Calculated properties

Task: estimate the PBEsol result for trigonal GeSi₂C₃ (P3m1).
Answer: calculated smallest direct gap 2.993 eV

Task: estimate the HSE06 result for trigonal LaYSc₂O₆ (P-3m1) (biaxial ε_∥ = +3%, (10-10) plane).
Answer: calculated smallest direct gap 4.801 eV

Q: What does r2SCAN give for monoclinic ordered Cd₀.₂₅Zn₀.₇₅Se₀.₇₅Te₀.₂₅ (Cm) (uniaxial strain ∥ [010]: -3.6%)?
A: The calculated smallest direct gap is 0.653 eV.

Task: estimate the PBE result for Zn5SSe3Te (Imm2).
Answer: calculated smallest direct gap 0.956 eV